Relaxed structures from a DFT study of B on Ga's site at the Ga core of the perfect 60° dislocation in GaAs (F-43m)

They can include metastable forms and reference structures, such as a clean host or a free molecule. Learned potentials proposed many of the starting structures, and made any amorphous part.

The defect in the dipole's cell (As288BGa287), relaxed in r2SCAN:
576
Lattice="18.9511 -19.7375 -0.8986 22.6495 19.7375 0.508 0 0 16.0337" pbc="T T T"
As 24.884 -0.42 -0.19
Ga 27.129 0.498 -0.214
As 23.024 -3.701 0.018
Ga 18.339 -2.879 0.002
Ga 25.331 -2.862 0.027
Ga 23.185 -6.166 0.144
As 16.103 -3.754 0.087
As 20.646 -16.862 0.207
Ga 23.027 -16.027 0.205
As 23.191 -13.559 0.235
As 25.609 -10.273 0.232
Ga 20.93 -9.45 0.223
As 20.878 -6.989 0.164
As 27.96 -6.914 0.21
Ga 16.27 -6.195 0.223
As 30.33 -3.425 0.209
Ga 16.133 -16.03 0.265
As 16.277 -13.579 0.323
Ga 25.556 -12.765 0.252
Ga 18.582 -12.739 0.265
As 18.626 -10.284 0.266
Ga 27.954 -9.435 0.273
Ga 30.301 -5.983 0.279
Ga 14.071 -9.484 0.385
As 14.014 -7.061 0.389
Ga 11.645 -3.021 0.416
As 11.137 -0.646 0.385
As 11.788 -10.294 0.51
Ga 9.475 -6.374 0.619
Ga 32.841 -2.655 0.556
As 7.164 -7.058 0.723
As 9.471 -3.991 0.744
As 40.419 -0.436 0.661
Ga 35.874 0.475 0.732
As 36.472 2.877 0.828
Ga 5.168 -2.862 0.874
As 33.409 -0.167 0.95
Ga 1.193 0.441 1.044
Ga 32.15 3.944 1.003
Ga 34.451 7.038 0.958
As 5.705 -0.445 1.071
Ga 8.133 0.327 1.067
As 8.823 2.741 1.138
As 32.148 6.333 1.07
As 29.938 3.045 1.158
Ga 27.568 7.067 1.238
Ga 29.818 10.27 1.161
Ga 11.358 3.451 1.267
As 11.316 6.004 1.252
Ga 13.652 6.927 1.328
As 13.657 9.45 1.277
As 27.526 9.487 1.254
Ga 16 10.282 1.348
Ga 25.332 13.585 1.338
Ga 25.455 3.74 1.415
As 18.405 6.158 1.409
As 25.317 6.185 1.353
Ga 20.712 6.986 1.404
As 20.669 9.447 1.376
Ga 22.974 10.281 1.35
As 23.027 12.738 1.378
As 16.061 12.773 1.355
Ga 18.423 13.564 1.397
As 25.5 16.037 1.417
As 14.448 -0.544 1.548
As 16.255 2.836 1.466
As 23.218 2.86 1.509
Ga 18.557 3.69 1.495
As 18.616 16.028 1.456
Ga 20.992 16.864 1.464
Ga 16.678 0.387 1.672
Ga 23.637 0.421 1.748
As 21.377 -0.439 1.758
As 28.474 -0.302 1.847
As 19.522 -3.718 2.027
Ga 21.798 -2.881 1.991
As 26.614 -3.639 2.071
Ga 14.934 -2.93 2.073
Ga 28.954 -2.748 2.144
Ga 19.54 -16.023 2.22
Ga 22.043 -12.733 2.24
As 22.097 -10.266 2.229
Ga 24.427 -9.447 2.226
As 17.419 -7.021 2.227
As 24.395 -6.969 2.164
Ga 19.698 -6.174 2.16
Ga 26.723 -6.123 2.189
Ga 30.579 0.9 2.163
As 17.204 -16.883 2.256
As 19.713 -13.564 2.261
Ga 15.161 -12.758 2.342
As 29.119 -10.315 2.296
Ga 17.476 -9.471 2.275
As 31.475 -6.881 2.311
As 15.19 -10.317 2.372
Ga 12.871 -6.268 2.411
As 12.751 -3.854 2.399
Ga 10.641 -9.526 2.535
Ga 33.85 -6.109 2.451
As 34.012 -3.622 2.507
As 10.615 -7.128 2.596
Ga 36.45 -2.854 2.566
As 36.969 -0.425 2.688
Ga 39.352 0.422 2.676
B 32.623 0.812 2.74
Ga 6.075 -6.215 2.752
Ga 8.46 -3.099 2.791
Ga 35.422 3.724 2.849
As 6.158 -3.782 2.853
As 33.14 2.863 2.924
As 35.513 6.16 2.936
As 2.264 -0.417 3.044
As 9.047 -0.731 3.094
Ga 4.645 0.433 3.074
As 5.205 2.861 3.106
Ga 7.654 3.618 3.137
Ga 28.773 3.887 3.147
Ga 30.999 7.105 3.083
As 30.969 9.506 3.143
As 7.761 6.112 3.162
As 28.724 6.296 3.22
Ga 10.14 6.891 3.235
As 12.669 2.705 3.311
As 24.114 9.455 3.347
Ga 12.487 10.325 3.26
Ga 26.396 10.3 3.275
As 26.426 12.736 3.325
Ga 13.147 0.233 3.431
As 26.607 2.909 3.424
Ga 14.99 3.638 3.426
As 14.879 6.126 3.357
As 21.884 6.161 3.414
Ga 17.206 6.974 3.4
Ga 24.163 7.006 3.361
As 17.177 9.453 3.363
Ga 19.508 10.268 3.381
As 19.57 12.734 3.397
Ga 21.901 13.565 3.393
Ga 24.43 16.887 3.438
As 19.769 2.86 3.525
Ga 22.044 3.705 3.495
As 22.093 16.023 3.458
As 17.904 -0.445 3.724
Ga 20.165 0.412 3.718
Ga 27.098 0.499 3.731
As 24.863 -0.426 3.783
As 23.02 -3.704 4.026
Ga 18.338 -2.881 4.009
Ga 25.325 -2.866 4.03
As 16.101 -3.757 4.095
As 20.646 -16.862 4.216
Ga 23.027 -16.028 4.214
As 23.191 -13.56 4.244
As 25.609 -10.273 4.24
Ga 20.929 -9.452 4.23
As 20.877 -6.991 4.172
As 27.959 -6.915 4.217
Ga 16.267 -6.198 4.231
Ga 23.183 -6.168 4.151
As 30.33 -3.431 4.201
Ga 16.12 -16.034 4.268
As 16.274 -13.582 4.331
Ga 25.555 -12.766 4.26
Ga 18.579 -12.741 4.27
As 18.624 -10.286 4.273
Ga 27.954 -9.436 4.28
Ga 30.299 -5.985 4.284
Ga 14.066 -9.49 4.39
As 14.012 -7.066 4.396
Ga 11.645 -3.021 4.424
Ga 32.842 -2.644 4.446
As 11.137 -0.646 4.394
As 11.783 -10.305 4.513
As 33.361 -0.16 4.475
Ga 9.475 -6.374 4.627
As 7.163 -7.058 4.731
As 40.42 -0.437 4.671
Ga 35.837 0.462 4.657
As 9.471 -3.991 4.752
As 36.457 2.866 4.837
Ga 5.168 -2.862 4.883
Ga 32.144 3.887 4.959
As 32.14 6.292 5.036
Ga 34.439 7.024 4.958
As 5.705 -0.445 5.081
Ga 8.133 0.327 5.076
Ga 1.194 0.44 5.056
As 8.823 2.741 5.147
As 29.895 3.081 5.139
Ga 27.567 7.065 5.241
Ga 29.817 10.272 5.168
Ga 11.359 3.451 5.276
As 11.317 6.004 5.261
Ga 13.652 6.927 5.337
As 13.657 9.451 5.286
As 27.525 9.486 5.262
Ga 25.332 13.585 5.347
Ga 25.451 3.74 5.421
As 18.405 6.158 5.419
As 25.316 6.185 5.361
Ga 20.712 6.985 5.413
As 20.669 9.447 5.385
Ga 16 10.284 5.359
Ga 22.974 10.281 5.359
As 23.027 12.738 5.388
As 16.06 12.776 5.36
Ga 18.423 13.565 5.404
As 25.5 16.037 5.427
As 16.255 2.836 5.474
As 23.216 2.86 5.515
Ga 18.557 3.69 5.503
As 18.615 16.028 5.466
Ga 20.991 16.864 5.473
As 14.448 -0.544 5.557
Ga 16.678 0.386 5.68
Ga 23.639 0.422 5.741
As 21.378 -0.437 5.762
As 28.262 -0.369 5.815
As 19.522 -3.715 6.036
Ga 21.798 -2.88 5.999
As 26.604 -3.659 6.078
Ga 14.934 -2.931 6.081
Ga 28.949 -2.776 6.142
Ga 30.246 0.895 6.117
Ga 19.533 -16.025 6.226
Ga 22.039 -12.736 6.247
As 22.093 -10.27 6.236
Ga 24.423 -9.454 6.234
As 17.423 -7.013 6.235
As 24.389 -6.978 6.172
Ga 19.701 -6.17 6.168
Ga 26.715 -6.138 6.198
As 17.194 -16.885 6.259
As 19.708 -13.566 6.267
As 29.12 -10.313 6.304
Ga 17.485 -9.459 6.283
As 31.475 -6.874 6.317
Ga 15.182 -12.729 6.351
As 15.201 -10.296 6.38
Ga 12.871 -6.27 6.417
Ga 33.841 -6.071 6.439
As 12.751 -3.856 6.406
Ga 10.641 -9.531 6.54
As 33.987 -3.565 6.471
As 10.615 -7.132 6.602
Ga 36.433 -2.844 6.567
As 36.912 -0.414 6.658
Ga 39.316 0.425 6.666
Ga 32.573 0.746 6.716
Ga 6.075 -6.214 6.76
Ga 8.46 -3.099 6.799
As 6.157 -3.782 6.862
Ga 35.465 3.79 6.86
As 35.541 6.211 6.945
As 33.175 3.088 6.969
As 9.047 -0.731 7.103
As 2.264 -0.418 7.055
Ga 4.645 0.432 7.085
As 5.205 2.86 7.115
Ga 7.654 3.619 7.146
Ga 31.009 7.079 7.069
As 30.972 9.487 7.139
Ga 28.763 3.893 7.165
As 7.761 6.112 7.17
As 28.723 6.299 7.227
Ga 10.141 6.893 7.243
As 12.671 2.705 7.319
Ga 12.488 10.328 7.268
Ga 26.397 10.3 7.283
As 26.426 12.736 7.334
Ga 13.148 0.233 7.44
As 26.598 2.908 7.435
Ga 14.991 3.639 7.435
As 14.88 6.127 7.366
As 21.885 6.162 7.423
Ga 17.207 6.975 7.41
Ga 24.164 7.006 7.37
As 17.178 9.455 7.372
As 24.114 9.455 7.356
Ga 19.509 10.27 7.39
As 19.568 12.736 7.407
Ga 21.899 13.566 7.403
Ga 24.429 16.885 7.448
As 19.769 2.861 7.534
Ga 22.044 3.705 7.505
As 22.092 16.023 7.468
As 17.906 -0.444 7.732
Ga 20.167 0.414 7.725
As 24.818 -0.436 7.803
Ga 27.035 0.494 7.76
As 23.016 -3.709 8.034
Ga 18.339 -2.879 8.018
Ga 25.322 -2.873 8.039
As 16.103 -3.753 8.104
As 20.64 -16.863 8.222
Ga 23.023 -16.028 8.221
As 25.607 -10.275 8.248
Ga 20.929 -9.453 8.239
As 20.875 -6.992 8.181
As 27.958 -6.92 8.227
Ga 16.27 -6.194 8.239
Ga 23.181 -6.173 8.161
As 30.334 -3.432 8.215
Ga 16.123 -16.035 8.279
As 16.277 -13.582 8.339
As 23.189 -13.561 8.251
Ga 25.554 -12.767 8.268
Ga 18.581 -12.741 8.28
As 18.625 -10.285 8.282
Ga 27.953 -9.439 8.289
Ga 30.297 -5.987 8.293
Ga 14.071 -9.481 8.4
As 14.014 -7.059 8.405
Ga 11.646 -3.022 8.432
As 11.138 -0.647 8.403
As 11.788 -10.291 8.523
Ga 32.871 -2.722 8.504
Ga 9.477 -6.376 8.634
As 7.166 -7.064 8.735
As 40.395 -0.43 8.668
As 33.489 -0.304 8.706
Ga 35.899 0.447 8.702
As 9.472 -3.993 8.759
As 36.461 2.868 8.845
Ga 5.167 -2.864 8.893
Ga 32.139 3.964 9.009
Ga 34.448 7.041 8.971
As 5.703 -0.446 9.091
Ga 8.132 0.327 9.086
Ga 1.178 0.441 9.058
As 32.135 6.352 9.067
As 8.823 2.741 9.156
As 29.905 3.104 9.153
Ga 29.822 10.263 9.168
Ga 11.359 3.452 9.284
As 11.317 6.005 9.269
Ga 13.652 6.929 9.345
Ga 27.568 7.067 9.252
As 13.657 9.454 9.293
As 27.527 9.487 9.269
Ga 25.449 3.741 9.434
As 18.406 6.161 9.429
As 25.318 6.186 9.37
Ga 20.714 6.986 9.424
As 20.669 9.449 9.395
Ga 15.996 10.298 9.36
Ga 22.975 10.281 9.369
As 23.026 12.738 9.398
As 16.05 12.796 9.357
Ga 18.416 13.572 9.41
Ga 25.332 13.583 9.357
As 25.499 16.036 9.437
As 16.258 2.838 9.484
As 23.214 2.86 9.527
Ga 18.56 3.692 9.515
As 18.605 16.036 9.467
Ga 20.982 16.869 9.478
As 14.452 -0.542 9.566
Ga 16.683 0.388 9.69
As 21.365 -0.44 9.777
As 28.272 -0.359 9.811
Ga 23.62 0.421 9.764
As 19.522 -3.716 10.045
Ga 21.798 -2.882 10.009
As 26.604 -3.657 10.088
Ga 14.935 -2.928 10.09
Ga 28.948 -2.771 10.149
Ga 30.268 0.901 10.085
Ga 19.536 -16.024 10.236
As 22.094 -10.269 10.245
Ga 24.424 -9.454 10.243
As 17.423 -7.013 10.244
As 24.389 -6.977 10.181
Ga 19.701 -6.171 10.177
Ga 26.716 -6.137 10.207
As 17.199 -16.883 10.27
As 19.711 -13.565 10.277
Ga 22.041 -12.735 10.256
As 29.118 -10.316 10.313
Ga 17.486 -9.459 10.291
As 31.474 -6.88 10.328
Ga 15.185 -12.728 10.358
As 15.202 -10.294 10.389
Ga 12.873 -6.265 10.427
As 12.752 -3.852 10.416
Ga 33.848 -6.103 10.471
As 34.003 -3.617 10.524
Ga 10.643 -9.523 10.551
As 10.616 -7.125 10.612
Ga 36.441 -2.855 10.585
As 36.95 -0.425 10.702
Ga 39.335 0.423 10.692
Ga 6.079 -6.221 10.767
Ga 8.461 -3.101 10.807
Ga 32.569 0.735 10.797
As 6.16 -3.788 10.869
Ga 35.47 3.792 10.87
As 33.18 3.085 10.979
As 35.544 6.212 10.954
As 9.048 -0.732 11.111
As 2.25 -0.415 11.06
Ga 4.636 0.432 11.091
As 5.201 2.86 11.122
Ga 31.001 7.112 11.096
Ga 7.652 3.618 11.154
Ga 28.766 3.899 11.178
As 7.76 6.111 11.179
As 28.724 6.306 11.241
As 30.969 9.512 11.157
As 12.671 2.707 11.328
Ga 10.139 6.891 11.252
Ga 12.486 10.326 11.277
Ga 26.401 10.296 11.295
As 26.429 12.732 11.343
Ga 13.149 0.234 11.448
As 26.603 2.912 11.446
Ga 14.991 3.64 11.443
As 14.88 6.129 11.373
As 21.888 6.161 11.433
Ga 17.204 6.983 11.416
Ga 24.168 7.005 11.382
As 17.172 9.467 11.378
As 24.117 9.454 11.365
Ga 19.505 10.275 11.397
As 19.563 12.742 11.414
Ga 21.895 13.57 11.41
As 19.773 2.861 11.546
Ga 22.049 3.705 11.519
As 22.084 16.028 11.475
Ga 24.423 16.888 11.455
As 17.909 -0.443 11.746
Ga 20.171 0.414 11.745
As 24.829 -0.433 11.813
Ga 27.048 0.498 11.765
As 23.019 -3.707 12.043
Ga 18.34 -2.878 12.028
Ga 25.325 -2.87 12.05
As 16.104 -3.752 12.113
As 20.642 -16.862 12.233
Ga 23.024 -16.028 12.23
Ga 20.93 -9.452 12.248
As 20.876 -6.991 12.189
As 27.958 -6.919 12.236
Ga 16.271 -6.193 12.249
Ga 23.183 -6.171 12.169
As 30.335 -3.431 12.224
Ga 16.127 -16.034 12.289
As 16.279 -13.58 12.348
As 23.19 -13.56 12.261
Ga 25.554 -12.767 12.277
Ga 18.583 -12.74 12.289
As 18.626 -10.284 12.291
As 25.608 -10.275 12.257
Ga 27.953 -9.438 12.298
Ga 30.298 -5.986 12.302
Ga 14.073 -9.479 12.409
As 14.015 -7.058 12.414
Ga 11.646 -3.021 12.441
As 11.138 -0.646 12.41
As 11.789 -10.289 12.533
Ga 32.869 -2.721 12.53
Ga 9.477 -6.375 12.645
As 40.399 -0.432 12.695
Ga 35.895 0.451 12.723
As 7.166 -7.061 12.75
As 9.472 -3.992 12.769
As 33.482 -0.301 12.796
Ga 5.168 -2.864 12.898
As 36.465 2.87 12.855
Ga 32.145 3.969 13.011
Ga 34.449 7.043 12.979
As 5.703 -0.446 13.094
Ga 8.131 0.326 13.091
Ga 1.18 0.441 13.075
As 32.137 6.356 13.077
As 8.822 2.741 13.163
As 29.916 3.1 13.158
Ga 29.821 10.267 13.19
Ga 11.359 3.451 13.292
As 11.316 6.005 13.277
Ga 27.575 7.06 13.272
As 13.656 9.454 13.303
As 27.53 9.482 13.285
As 18.405 6.161 13.433
As 25.322 6.183 13.384
Ga 13.652 6.929 13.354
Ga 20.713 6.987 13.43
As 20.668 9.449 13.4
Ga 15.997 10.294 13.38
Ga 22.974 10.282 13.375
As 23.025 12.739 13.402
As 16.051 12.791 13.39
Ga 18.417 13.57 13.424
Ga 25.332 13.585 13.362
As 25.499 16.037 13.441
As 16.256 2.837 13.491
As 23.225 2.86 13.541
Ga 18.557 3.693 13.521
Ga 25.462 3.738 13.451
As 18.605 16.034 13.489
Ga 20.983 16.868 13.493
As 14.449 -0.543 13.574
Ga 16.678 0.388 13.699
As 21.388 -0.434 13.794
As 28.286 -0.357 13.821
Ga 23.653 0.424 13.788
Ga 21.801 -2.878 14.019
As 19.525 -3.713 14.053
As 26.608 -3.654 14.098
Ga 14.934 -2.93 14.099
Ga 30.279 0.905 14.108
Ga 19.537 -16.024 14.246
As 24.391 -6.975 14.189
Ga 19.703 -6.168 14.186
Ga 26.717 -6.134 14.215
Ga 28.953 -2.768 14.162
As 17.199 -16.884 14.281
As 19.71 -13.565 14.287
Ga 22.041 -12.735 14.266
As 22.094 -10.268 14.255
As 29.119 -10.314 14.322
Ga 17.487 -9.457 14.3
Ga 24.424 -9.452 14.252
As 17.425 -7.011 14.253
As 31.475 -6.875 14.339
Ga 15.187 -12.726 14.366
As 15.203 -10.293 14.398
Ga 12.872 -6.268 14.437
As 12.752 -3.854 14.425
Ga 33.842 -6.081 14.498
Ga 10.643 -9.528 14.562
As 10.616 -7.129 14.622
As 33.985 -3.576 14.572
Ga 36.431 -2.848 14.602
As 36.919 -0.417 14.737
Ga 39.321 0.424 14.714
Ga 6.076 -6.214 14.777
Ga 8.46 -3.099 14.815
As 6.157 -3.782 14.878
Ga 32.56 0.758 14.881
Ga 35.474 3.796 14.878
As 33.182 3.105 14.987
As 35.546 6.216 14.962
As 9.047 -0.731 15.119
As 2.264 -0.418 15.068
Ga 4.645 0.432 15.098
As 5.205 2.86 15.13
Ga 31.009 7.092 15.118
Ga 7.654 3.619 15.162
Ga 28.794 3.875 15.201
As 7.761 6.112 15.187
As 30.973 9.497 15.173
As 12.669 2.706 15.336
As 28.733 6.286 15.26
Ga 10.14 6.893 15.261
Ga 12.488 10.328 15.287
Ga 26.397 10.301 15.301
As 26.426 12.737 15.35
As 14.879 6.127 15.382
As 21.885 6.162 15.439
Ga 17.206 6.974 15.424
Ga 24.164 7.007 15.388
As 17.178 9.454 15.387
As 24.114 9.456 15.372
Ga 19.508 10.27 15.405
As 19.569 12.736 15.422
Ga 21.9 13.566 15.417
Ga 13.147 0.234 15.456
As 26.623 2.903 15.462
Ga 14.99 3.639 15.451
Ga 22.045 3.705 15.524
As 22.092 16.024 15.482
Ga 24.429 16.886 15.462
As 19.77 2.862 15.551
Ga 20.166 0.414 15.748
As 17.906 -0.444 15.751
